Crystal; Space group; System; Method; Remark; Result
BaNbP2O8; C2/m; -; HISS; doubtful: a missing or small moment may come from starting with too little spin, or none; theoretical electronic band gap 0.00 eV
In2GaAlSb3As; P1; -1% biaxial strain in the (001) plane; mTASK; -; theoretical electronic band gap 1.07 eV
HfN; No. 194; -; hybrid DFT (HSE06); -; "N(E) within ~0.2 eV of EF 0.191 states/eV per atom; mean magnitude of the group velocity on the Fermi surface 9.028 10⁵ m/s"
Hg4Se2SnTe3; No. 8; -; DFT (PBEsol); -; theoretical electronic band gap 0.00 eV
Cs2KTl3I6; Cm; -; DFT (r2SCAN); -; "average electronic part of the relative permittivity 3.591; long-wavelength index of refraction (isotropic average) 1.895"
Ba2CdMgSe6Zn2; No. 12; (010)-plane biaxial strain: +1.6%, cell clamped out of plane; optB88-vdW; -; theoretical electronic band gap 1.83 eV
AsCdPd5; No. 123; -; DFT (r2SCAN); -; lowest ω_opt(Γ) (< 0 if imaginary) 85.28 cm-1
AlAs3Bi3In5; No. 156; -; WC; -; theoretical electronic band gap 0.00 eV
Mg3S2Te4Zn3; No. 156; -; DFT (PBEsol); -; compression modulus 47 GPa
YScCu2O2Te2; P4mm; -; r2SCAN+D3(BJ)-ATM; -; electron effective mass 1.16 m_0
AlLiO6Sn2; No. 146; -; DFT (r2SCAN); -; ΔHf -2.27 eV/atom
Ti2SeS; Imma; -; BEEF-vdW; doubtful: it relaxed to a cell whose proportions differ from the given one's by over 8%; cell volume per atom 18.7 Å³ per atom
SrPdAg4; P-6m2; -; DFT (PBEsol); -; ΔHf -0.26 eV/atom
Si5C; P-6m2; -3% uniaxial strain along [1-100], other dimensions held; MEAM (force field); -; lowest ω_opt(Γ) (< 0 if imaginary) 56.94 cm-1
B4P3Sb; No. 38; +1.5% uniaxial deformation along [001], cell otherwise fixed; DFT (PBEsol); -; "elastic strain energy 2.557 meV/atom; applied uniaxial stress (σ > 0 for tension) 4.282 GPa"
FeTi2V3; No. 166; -; WC; -; N(E) within ~0.4 eV of EF 1.073 states/eV per atom